DFT results

RuAl6 (Cmcm) by r2SCAN meta-GGA → interband part of Im ε(ω) at a photon energy of 0.5 eV 65, interband part of Im ε(ω) at a photon energy of 0.75 eV 41, interband part of Im ε(ω) at a photon energy of 1 eV 34, interband part of Im ε(ω) at a photon energy of 1.25 eV 34, interband part of Im ε(ω) at a photon energy of 1.5 eV 32, interband part of Im ε(ω) at a photon energy of 2 eV 34
Cr4Tb3LaO12 (Pm) by r²SCAN+U → total magnetic moment μ_tot excluding 4f electrons 0.00 μB per formula unit
Nb4CoRh5 (P-1) by r2SCAN meta-GGA → mean Bader charge on niobium atoms 1.15 e, mean Bader charge on cobalt atoms -0.34 e, mean Bader charge on rhodium atoms -0.85 e
SrAlIO6 (P-31c) by r2SCAN meta-GGA → energy separation between the two highest valence bands 0.00 eV
LaSbO (C2/m) by HSE06 hybrid DFT → calculated Eg^SOC 0.00 eV
La3NiCu3 (C2/m) by r2SCAN meta-GGA → mean Bader charge on lanthanum atoms 1.22 e, mean Bader charge on nickel atoms -0.87 e, mean Bader charge on copper atoms -0.93 e
Mg2Ru5GeB2 (P4/mbm) by r2SCAN meta-GGA → dNN(Ru–B) 2.17 Å, dNN(Ru–Ge) 2.55 Å, dNN(Mg–B) 2.61 Å
CrTi3P6O24 (R3) by r2SCAN meta-GGA → conduction-band effective mass 30.00 mₑ
Pu2NpCs2S6 (C2/m) by HSE06 hybrid DFT → calculated minimum vertical gap between the valence and conduction bands 1.95 eV
Sn2NiSc6 (P-62m) by r2SCAN meta-GGA → Sn 5p orbital occupancy per atom 3.4, tin 5p band centre (filled states only, Fermi level at zero) -2.56 eV
Ni3Co3Cr2 (Pmmm) by r2SCAN meta-GGA → Fermi-level density of states 0.80 per eV per atom
Pd5Cu4In (P4/mmm) by r2SCAN meta-GGA → bulk elastic modulus 165 GPa
ScYBaO4 (Pnma) by r2SCAN meta-GGA → conduction-band effective mass 1.40 mₑ
ordered Hf0.75Ti0.25Bi (Pmmn) by r²SCAN+rVV10 → plasma frequency ωp 4.03 eV, rms band velocity at the Fermi level 5.19 ×10⁵ m/s, electrical resistivity times electron MFP 16.5 ×10⁻¹⁶ Ω m², minimum plasma energy ħω_p 2.86 eV, ħω_p (max) 4.55 eV, best-axis ρλ 13.3 ×10⁻¹⁶ Ω m²
CaMnSnO4 (Imma) by HSE06 hybrid DFT → size of the largest magnetic moment inside any manganese atomic sphere 4.27 μB
In5GaF8 (I-4) by r²SCAN + spin-orbit coupling → VB spin splitting 5 meV, conduction-band spin splitting 0.00 meV
HfTaMo14 (Cmmm) by r2SCAN meta-GGA → width of the energy range where the principal components of Re ε differ in sign 0.00 eV, avg. Im ε_inter for λ from 800 to 2500 nm 36
Sb2TeI (R-3m) by r²SCAN+rVV10 → n-type DOS effective mass 0.19 mₑ, effective conduction band density of states (300 K) 2.1e+18 per cm³, CB1–CB2 separation 0.26 eV, hole eff. mass 0.56 mₑ, valence-band density-of-states effective mass 1.0 mₑ, VB effective density of states at room temperature 2.5e+19 per cm³
In5Ru2Zr4 (P2/m) by r2SCAN meta-GGA → ratio of absorption cross-section to particle volume for a small sphere suspended in water at wavelengths of 400 to 700 nm 13 μm²/μm³, ratio of absorption cross-section to particle volume for a small sphere suspended in water at wavelengths of 700 to 1350 nm 4.2 μm²/μm³
Zn2NiO4 (Imma) by r²SCAN+U → electron spin polarisation at εF 88 %
Rb2NpPu2Se6 (C2/m) by HSE06 hybrid DFT → calculated minimum vertical gap between the valence and conduction bands 1.88 eV
MoCuCs2S4 (Fddd) by HSE06 hybrid DFT → calculated bandgap 1.08 eV
Ga2Pt9Zr (P4/mmm) by r2SCAN meta-GGA → C11 320 GPa, C12 194 GPa, C13 195 GPa, C33 321 GPa, C44 94.1 GPa, C66 96.1 GPa
PaHg3Te2Cl6 (P2_1/c) by r²SCAN+rVV10 → Hg 5d orbital occupancy per atom 9.9, occupied Hg 5d band centre relative to the VBM -7.82 eV, Pa 6d orbital occupancy per atom 2.2, Pa 5f orbital occupancy per atom 1.8, occupied Pa 5f band centre relative to the VBM -1.57 eV, Te 5s orbital occupancy per atom 1.9